At the DFT-PBEsol level, Se incorporated on the As sublattice in GaAlNAs (P222_1) (1 out of 8) shows a substitution energy of -0.89 eV.

According to DFT-r2SCAN, CoSnF6 (R-3) has an enthalpy of formation of -2.56 eV per atom.

According to DFT-r2SCAN, a (110)-oriented film of CuAl5 (roughly 9 Å in thickness, a {111} face of the cubic parent, outermost aluminum substituted with magnesium) has a D(E) averaged from about 0.2 eV below to about 0.2 eV above E_F of 0.406 states/eV per atom.

According to DFT-r2SCAN, a (11-20)-oriented Co3Cu2Al2 surface (R3m) (film 3.9 angstroms in thickness) has a surface energy of 1.68 J m⁻².